Computed values

epsilon-Cu3Sn (space group Pmmn) was studied in r2SCAN, where its density equals 9.16 g/cm³, its energy above competing phases equals 32 meV/atom, its cohesive energy equals 3.70 eV/atom and its states at Fermi level equals 0.26 per eV per atom. In experiments on Cu3Sn (Pmmn), the density is 8.9 g/cm³ (orthorhombic Cu3Ti type).
Within r2SCAN, Sc3Os3BeGe2 (space group P-62m) is found to have a density of 10.42 g/cm³, an energy above competing phases of -26 meV/atom, a cohesive energy of 5.99 eV/atom and a states at Fermi level of 0.64 per eV per atom.
Within r2SCAN, Ru3Ir (space group P63/mmc) is found to have a density of 15.06 g/cm³, an energy above competing phases of -10 meV/atom, a cohesive energy of 6.56 eV/atom and a states at Fermi level of 0.74 per eV per atom.
GaRh3O6 (space group R3) was studied in r2SCAN, where its density equals 7.59 g/cm³, its energy above competing phases equals 33 meV/atom and its cohesive energy equals 4.79 eV/atom.
Hg2MoO4 (space group P2/c) was studied in r2SCAN, where its density equals 6.88 g/cm³, its energy above competing phases equals 27 meV/atom and its cohesive energy equals 3.91 eV/atom.
Cr5O12 (space group Pbcn) was studied in r2SCAN+U, where its density equals 3.71 g/cm³ and its energy above competing phases equals 15 meV/atom.
CsY6Bi2Te5 (space group P3m1) was studied in r2SCAN, where its density equals 6.23 g/cm³, its energy above competing phases equals 21 meV/atom, its cohesive energy equals 4.40 eV/atom and its states at Fermi level equals 0.37 per eV per atom.
Within r2SCAN, PON (space group Cc) is found to have a density of 2.69 g/cm³, an energy above competing phases of -53 meV/atom and a cohesive energy of 4.95 eV/atom.
ZnMn2WN4 (space group Pmn21) was studied in r2SCAN, where its density equals 6.87 g/cm³, its energy above competing phases equals -1 meV/atom and its cohesive energy equals 4.93 eV/atom.
YTaB4 (space group Pbam) was studied in r2SCAN, where its density equals 7.92 g/cm³, its energy above competing phases equals 97 meV/atom, its cohesive energy equals 6.83 eV/atom and its states at Fermi level equals 0.13 per eV per atom.
calcite-type InBO3 was studied in r2SCAN+rVV10, where its density equals 5.54 g/cm³, its energy above competing phases equals -93 meV/atom and its cohesive energy equals 5.84 eV/atom.
MgHf2TiN4 (space group R-3m) was studied in r2SCAN, where its density equals 9.25 g/cm³, its energy above competing phases equals 37 meV/atom, its cohesive energy equals 6.57 eV/atom and its states at Fermi level equals 0.24 per eV per atom.
ScAsS3 (space group P21/m) was studied in r2SCAN+rVV10, where its density equals 3.27 g/cm³ and its cohesive energy equals 4.40 eV/atom.
Mg2PbN (space group R-3m) was studied in r2SCAN, where its density equals 6.03 g/cm³, its energy above competing phases equals 88 meV/atom, its cohesive energy equals 3.28 eV/atom and its states at Fermi level equals 0.30 per eV per atom.
Within r2SCAN, W6O15N (space group P2/m) is found to have a density of 7.67 g/cm³, an energy above competing phases of 33 meV/atom, a cohesive energy of 6.47 eV/atom and a states at Fermi level of 0.22 per eV per atom.
Within r2SCAN, Mn2BPN4 (space group I-4) is found to have a density of 4.66 g/cm³, an energy above competing phases of 117 meV/atom and a cohesive energy of 5.13 eV/atom.